Calculated properties

At the GAM level, monoclinic Hf₂Pd₃Au₄ (C2/m) shows a density of states within about 0.2 eV of the Fermi level of 0.361 states/eV per atom.

At the EAM (force field) level, trigonal CoAg₄Cu₃ (P3m1) shows a volume of 15 Å³/atom.

At the PET-MAD-S 1.6 (machine-learned potential) level, monoclinic ordered KIn₀.₅Ga₀.₅Sb (Cm) shows a volume of 34 Å³/atom.

According to DFT-LDA, BeHg3STe3 (Pmm2) has a density of states within about 0.2 eV of the Fermi level of 0.025 states/eV per atom.